{"formula": "slab model of the orthorhombic Pca21 ZrO₂ (100) surface (free-standing, 6 cation layers)", "case": "polar axis c, 1×2 cell, bare, doped with 2 Ga for Zr and 1 O vacancy per 51 Å² cell, dopants in the second cation layer", "xc": "r2SCAN on r2SCAN+rVV10 geometries", "remark": "not checked against measurements; includes the doped film's leaving its phase", "Ga solution energy with β-Ga₂O₃ as the Ga source and monoclinic ZrO₂ as the sink [eV per Ga]": 0.381, "ΔE_vac(doped) − ΔE_vac(undoped) with ΔE_vac taken as dopant-side face minus far face [eV]": -0.02}
{"formula": "6-cation-layer rutile (P42/mnm) TiO₂(110) slab in vacuum", "case": "2×1 cell, bare, doped with 2 Ga for Ti and 1 O vacancy per 38 Å² cell, dopants in the second cation layer", "xc": "LDA on r2SCAN+rVV10 geometries", "remark": "not checked against measurements", "solution energy (taking up β-Ga2O3 and giving off rutile TiO2) [eV per Ga]": 0.876, "ΔE_vac(doped) − ΔE_vac(undoped) with ΔE_vac taken as dopant-side face minus far face [eV]": 0.40}